Computed values

formula  symmetry  case  functional  remark  result
amorphous indium gallium zinc oxide with an atomic ratio of In:Ga:Zn = 1:1:4  -  In atom (bonded to 4 O and 1 H; to 4 O without the defect; 2.10 Å from the defect) at an O vacancy holding two H (charge 0; as two H on metals; the missing O was bonded to 1 In, 1 Ga and 2 Zn; nearest metals Ga at 1.8 Å, Zn at 2.1 Å, In at 2.4 Å, Zn at 2.6 Å and Ga at 3.3 Å)  HSE06 on r²SCAN geometries  such values missed their lab check, which had only other elements; a learned potential made the glass  nuclear quadrupole interaction constant C_Q(¹¹⁵In) -148 MHz
antipolar o-Hf0.5Zr0.5O2 (Pbca) with 3.12% Sr cation substitution compensated by 1.56% vacancies on the O sublattice  -  clamped to the polar phase's (001) plane at +1% biaxial strain, in its own lowest orientation, one quasi-random Zr16Hf15SrO63 cell  HSE06 on r²SCAN+rVV10 geometries  not checked against measurements  ΔE_HOMO relative to the polar Pca2_1 film, aligned at the anions -0.11 eV; conduction band minimum relative to that of the polar Pca21 film (aligned at the anions) 0.36 eV
reaction in water in which HF and H3O⁺ jointly split the Ti–N bond of a TiF3-NHTi(OH)3 cluster mimicking an oxidized titanium nitride surface  -  3 further explicit waters, etchant at 1 mol/L, its parts already together, a path on which the metal first binds the new group  r²SCAN-D4/SMD//B3LYP-D4  this method missed its lab check; the change with temperature is unreliable; the metal has fewer neighbors than in many solids, so may react far more easily than its film; the metal may hold too few waters; ωB97M-V's barriers on metals are below measured ones; forms with a further bridge, which can be much lower, were left out  lg(k/s⁻¹) per bond from Eyring theory at 80 °C and c(preassociated etchant) = 1 mol/L 8.0
gallium zinc oxide (amorphous, 2 Ga per 1 Zn)  -  O atom (bonded to 2 Ga and 1 Zn; 2.71 Å from the defect) at interstitial H (charge -1; as H on metal; nearest metals Zn at 1.6 Å, Ga at 1.9 Å, Ga at 2.9 Å, Ga at 2.9 Å and Ga at 3.0 Å)  r²SCAN  not checked against measurements; a learned potential made the glass; usually not the lowest form at this charge; without the cell's charged background, about 0.2 eV higher per unit of positive charge; with the core hole its sign may differ  initial-state O 1s core-level shift (CLS) from the mean O binding energy in the defect-free film 0.01 eV; change in the atom's initial-state O 1s binding energy on introducing the defect -0.32 eV
InGaZnO4 (amorphous, surface OH: 6.9 nm⁻²)  -  band of the Ga-O stretch of OH bonded to Ga (the lower in wavenumber of 2 such; one mode per cell) at the reacting site before the step O-H* + TiCl4 → O-TiCl3* + HCl, 1.2 nm² cell  rev-vdW-DF2  such values missed their lab check in r2SCAN+rVV10; one small patch, and a learned potential made the glass  wave number (harmonic) 585 cm-1
adlayer of CH3 on Al-terminated D023-ZrAl3(110)  -  1.47 nm² cell  rev-vdW-DF2  -  work function at an adsorbate density of 8.2 nm⁻² 4.44 eV; mean Bader partial charge summed over each adsorbate, at 8.2 adsorbates per square nanometer -0.71 e; work function at an adsorbate density of 9.5 nm⁻² 4.45 eV; mean Bader partial charge summed over each adsorbate, at 9.5 adsorbates per square nanometer -0.71 e
In vacancy near the interface of HfO2 on In-terminated InAs(001)  -  1.0 Å into the InAs from interface 2, the lower cation-terminated (001) face of InAs against HfO2, at a site bonded to 2 As + 2 O  TASK  one site in one model; a metastable level in HSE06; includes a wider rearrangement of the stack; the same calculation in HSE06 missed its lab check  thermodynamic charge transition level ε(-2/-3) referenced to the InAs valence band maximum 0.55 eV
Pd2Si  P-62m  Ge migration by the vacancy mechanism, on Pd's site, paired with a vacancy of Pd  RPBE on r²SCAN geometries  not checked against measurements; the host rearranges differently round the pair and the lone vacancy  solute–vacancy binding energy (positive = attractive) 0.48 eV
the gas-phase dissociation ScCl2(NiPr2) → ScCl(NiPr2) + Cl  -  -  PBE0-D3(BJ)//ωB97X-D3(BJ)  not checked against measurements  dissociation energy at 0 K 5.32 eV
gallium zinc oxide (amorphous, 1 Ga per 1 Zn)  -  Zn atom (bonded to 4 O; 2.22 Å from the defect) at interstitial H (charge -1; as a hydroxyl; nearest metals Zn at 2.2 Å, Zn at 2.3 Å, Zn at 2.4 Å, Zn at 2.5 Å and Zn at 2.8 Å)  r²SCAN  not checked against measurements; a learned potential made the glass; metals trap two of the electrons; includes a lasting rearrangement of the glass; without the cell's charged background, about 0.2 eV higher per unit of positive charge; with the core hole its sign may differ  initial-state Zn 1s core-level shift (CLS) from the mean Zn binding energy in the defect-free film 0.10 eV; change in the atom's initial-state Zn 1s binding energy on introducing the defect 0.04 eV
zinc-blende ZnS  F-43m  Ti on Zn's site  DD-RSH-CAM  less sure for a partly filled d or f shell; this method missed its lab check  (2+/+) CTL above the VBM 0.74 eV; (2+/+) CTL below the CBM 3.35 eV; (+/0) CTL above the VBM 2.23 eV; (+/0) CTL below the CBM 1.86 eV
baddeleyite (zirconium oxide)  -  niobium–nitrogen defect pair (NbZr–NO), charge +1, spin 1/2, on the O site with 3 Zr at a mean 2.09 Å, about C1 symmetry, nucleus: O with 3 Zr at 2.03 to 2.18 Å, 2.81 Å from the atom with the most spin  r²SCAN on HSE06 geometries  this charge is never the stable one; in a test radical the isotropic part was over 25% off the all-electron value  isotropic ¹⁷O hyperfine constant A_iso -10.7 MHz; anisotropic ¹⁷O hyperfine coupling constant b (A∥ = a + 2b) -5.57 MHz
product complex of the gas-phase protolysis Rh(EtCp)(cod) + CH3OH → Rh(CH3O)(cod) + EtCpH  -  singlet; EtCpH: 1-ethylcyclopentadiene, cod: 1,5-cyclooctadiene  r²SCAN-D4//ωB97X-D3(BJ)  not checked against measurements  relative enthalpy at 298 K (vs. separated reactants) 70.5 kJ/mol
a single Ti adatom on Rh(111) under 3% of biaxial tension  -  -  PBEsol  not checked against measurements  lowest-barrier direction's hop activation energy 0.312 eV
gas-phase dissociative electron attachment e⁻ + PhCF3 → C7H5F2 (SMILES F[C](F)c1ccccc1) + F⁻  -  parent molecule: trifluoromethylbenzene  CCSD(T)//ωB97X-D3(BJ)  not checked against measurements  thermochemical threshold at 0 K 1.79 eV
dinickel silicide  Pnma  germanium atom occupying a silicon lattice site (GeSi), rich limits set by the pure elements or spontaneous vacancies, ignoring other compounds  r²SCAN  not checked against measurements  solution energy of Ge under Ni-rich conditions, relative to bulk Ge -0.71 eV; solution energy of Ge under Si-rich conditions, relative to bulk Ge 0.87 eV
hafnium orthosilicate  I41/amd  hydrogen–silicon defect pair (H_i–Si_Hf), charge +2, spin 1/2, about C1 symmetry, nucleus: Si with 5 O at 1.68 to 1.92 Å and 1 Si at 2.51 Å, part of the defect, 3.18 Å from the atom with the most spin  PBEsol on HSE06 geometries  the isotropic part lacks core polarization  Fermi-contact hyperfine coupling a for silicon-29 1.38 MHz; axial component b of the ²⁹Si hyperfine tensor (A∥ = a + 2b) -0.25 MHz
cubic BAs  F-43m  Cl on As's site, charge +2, no free-carrier scattering, 1e20 defects/cm³  r²SCAN + T-matrix and Boltzmann transport  this method missed its lab check on dopants that give free carriers; rough, as an atom is too loosely held to be harmonic  lattice thermal conductivity (LTC) at T = 200 K 89.4 W/mK; lattice thermal conductivity (LTC) at T = 400 K 82.3 W/mK; lattice thermal conductivity (LTC) at T = 600 K 74.1 W/mK
the reaction 6 Al(CH3CH(CH2)CH3)3(g) + 1/2 [ScI3]2(g) → Al3Sc(s) + 3 Al(CH3CH(CH2)CH3)2I(g) + 12 CH3C(CH2)CH3(g) + 6 H2(g)  -  -  CCSD(T) with measured sublimation enthalpies and rev-vdW-DF2's formation energy of the solid  -  298 K reaction enthalpy 7.31 eV
nickel monoaluminide  Pm-3m  Os impurity, rich limits set by the pure elements or spontaneous vacancies, ignoring other compounds  r²SCAN  this method missed its lab check; this route is in doubt  Q (V_Al mechanism, equilibrium, Ni-rich, from the most stable site) 3.68 eV; activation energy for Al-vacancy-mediated diffusion at equilibrium under Al-rich conditions, referenced to the most stable site 6.85 eV
Ge(100)-(2×1) passivated with one H per dimer atom, in which 3.1 H/nm² have been swapped for Br  -  1.28 nm² cell  r²SCAN+rVV10  -  mean Bader charge per added bromine atom bonded to 1 Ge -0.46 e; d_Br-Ge (avg.), added Br bound to 1 Ge 2.331 Å
orthorhombic-phase (100) Hf0.5Zr0.5O2 on top of a-SiO2  -  Zr atom (bonded to 6 O at 1.99 to 2.79 Å and 1 Cl at 2.50 Å; bonded to the added Cl; 1.5 Å into the orthorhombic Hf0.5Zr0.5O2 from the interface) at an O vacancy with added Cl (charge +1; 0.1 Å into the amorphous SiO2 from the interface) in a stack  PBEsol ΔSCF on HSE06 geometries  atoms' shifts narrowly missed their lab check; one small model of the interface; the alloy is an ordered stand-in  Zr 3d binding-energy shift relative to the defect-free orthorhombic Hf0.5Zr0.5O2 mean line 0.30 eV; ΔE_IS(Zr 3d) relative to the mean line in defect-free o-Hf0.5Zr0.5O2 0.26 eV; Zr 3d ΔBE, final-state part (ref. mean line inside defect-free o-Hf0.5Zr0.5O2) 0.04 eV
CHNHC adsorbed on the Co/Si termination of CoSi2(110)  -  -  optB88-vdW//rev-vdW-DF2  the same calculation in rev-vdW-DF2 missed its lab check  formation energy E_f with respect to gaseous CH4, NH3 and H2 2.99 eV
protolytic ligand substitution of Co(CH2CHCH2)(CO)3(g) with (CH3)2NNH2(g) that produces Co(CH3N(CH3)NH)(CO)3(g) and releases CH3CHCH2(g)  -  -  transition-state theory with Eckart tunneling on ωB97M-V//ωB97X-D3(BJ)  this method missed its lab check on rates  log10 k at 100 °C (high-pressure limit, k in cm³ molecule⁻¹ s⁻¹) -29.2; log10 k at 200 °C (high-pressure limit, k in cm³ molecule⁻¹ s⁻¹) -26.5; log10 k at 300 °C (high-pressure limit, k in cm³ molecule⁻¹ s⁻¹) -24.7; log10 k at 400 °C (high-pressure limit, k in cm³ molecule⁻¹ s⁻¹) -23.3
loss of one H from SiH2OC(CF3)(CHC(CF3)(O))* to form SiHOC(CF3)(CHC(CF3)(O))* and H* on iridium (100)  -  -  RPBE//rev-vdW-DF2  not checked against measurements  energy change of the surface reaction, each species adsorbed on its own -1.27 eV
WSSe/WSSe bilayer whose lower layer has its Se side up and upper layer its Se side down (S-W-Se then Se-W-S from the bottom), sliding from AbA BcB to AbA CaC  -  under a vertical pressure of 2 GPa, sites lettered from the bottom, anions in capitals  r²SCAN+rVV10  not checked against measurements  lattice constant a (taken from the isolated layer and kept fixed) 3.237 Å; lone-WSSe-layer potential step magnitude on this lattice 0.716 V; Δ(V_vac,top − V_vac,bottom) 115.2 mV; switchable P_2D (half the absolute change in vertical dipole per area) 0.510 pC/m; interlayer sliding barrier 23.42 meV per unit cell; area-normalised energy barrier to interlayer sliding 2.581 meV/Å^2
bare GaN(10-10)  -  ordered monolayer of the thiol C2H6S (R-SH → RS* + H*, R = ethyl, H* on a surface anion), 2.43 molecules per nm², 2 per cell  r²SCAN+rVV10 on rev-vdW-DF2 geometries  not checked against measurements  energy change per molecule on reaction of the gas with the uncoated surface (negative if energy is released) -3.04 eV
α-cristobalite SiO2(101) with 4.9 single silanols per nm²  -  band of the O-H stretch of OH bonded to Hf (the highest in wavenumber of 3 such; one mode per cell) at the reacting site before the step Hf-O-H* + Zr(NMe2)4 → Hf-O-Zr(NMe2)3* + HNMe2 (earlier: HfCl4 binds at O-H and loses Cl as HCl, then H2O replaces the grafted group's Cl with OH, releasing HCl (three times)), 1.6 nm² cell  rev-vdW-DF2  such values missed their lab check in r2SCAN+rVV10  wave number (harmonic) 3804 cm-1
oxygen vacancy (V_O) close to the interface between amorphous ZrO2 and amorphous SiO2  -  0.6 Å into the amorphous ZrO2 from interface 2, at a site bonded to 1 Si + 2 Zr  r²SCAN  one site in one model; a nearby site is lower; a lower state of another sort isn't counted; includes a wider rearrangement of the stack; not converged with the cell's size; the same calculation in HSE06 missed its lab check  U_eff (q = 0) 2.07 eV
galena (lead sulphide)  -  bismuth atom occupying a lead lattice site (BiPb)  DD-RSH-CAM + a hydrogenic model with r²SCAN's band mass  spin-orbit coupling matters here, and is left out; this method missed its lab check  (+/0) CTL above the VBM 0.59 eV; (+/0) CTL below the CBM 0.00 eV
NH2/H-terminated AlN(10-10) (one NH2 per surface Al, one H per surface N)  -  reaction N-H* + AlH3(NMe3) → N-AlH2(NMe3)* + H2 (first ligand exchange), 0.93 nm² cell  HSE06-D3(BJ)//r²SCAN+rVV10  r2SCAN+rVV10 missed its lab check on barriers; a higher saddle may lie on the way; a lower path may exist; other bonds change too  activation barrier for the reverse reaction, starting from the adsorbed products 1.95 eV
amorphous Al2O3 with 7.2 OH per nm²  -  Zr atom (in C8H25N4Zr; bonded to 4 N, and to 2 O of the surface) of reacted Zr(NMe2)4 (turned into C8H25N4Zr (with H from the slab, on O)), coverage 0.45 per nm²  r²SCAN ΔSCF on r²SCAN+rVV10 geometries  its lab check passed, but had no case like this; one small patch, and a learned potential made the glass; the surface is metastable, as it has a lower form; its calibration, in a metal, may not carry over; other products may be lower; less sure for a transition metal in a compound  E_B(Zr 3d5/2) (adsorbate-free surface E_vac = 0, calibrated to one experimental line) 185.37 eV